Calculated properties

1. VSSe, freestanding sheet: GGA-PBE magnetization M 0.3 Bohr magnetons per atom
2. szomolnokite (H2FeSO5) (C2/c), +1.5% shear strain between [100] and [010]: GGA-PBEsol (remark: not the ground state) magnetization M 0.4 Bohr magnetons per atom
3. Fe4Co3Mn (P4/mmm, #123): LDA magnetization M 2.0 Bohr magnetons per atom
4. CsRbMnH6 (F-43m, #216): GGA-PBEsol magnetization M 0.3 Bohr magnetons per atom